First-principles data

1. defect complex V_O + 2 H near the heterointerface of an amorphous La2O3 film on amorphous SiO2, 0.5 Å into the a-La2O3 from interface 1: TASK (remark: one site in one model; one charge is only metastable; the passivant doesn't stay bonded at the defect; includes a wider rearrangement of the stack; an unsure charge correction; the same calculation in HSE06 missed its lab check) transition level above valence band of amorphous La2O3 (+3/+2) -0.40 eV
2. an O vacancy with added 2 H near the interface of amorphous La2O3 on amorphous HfO2, 0.5 Å into the amorphous HfO2 from interface 1: DFT (r2SCAN) (remark: one site in one model; the glass itself may hold the carrier; the same calculation in HSE06 missed its lab check) transition level above valence band of amorphous La2O3 (0/-2) 3.59 eV